## BH3* → BH2* + H* on Mo(110) precovered with 8.9 Cl/nm², 1.12 nm² of surface per periodic cell
rev-vdW-DF2 results
remark: not checked against measurements; the layer rearranges into a higher form than its reference, and a lower one may exist
surface reaction energy ΔE, each adsorbate in its own cell: -0.24 eV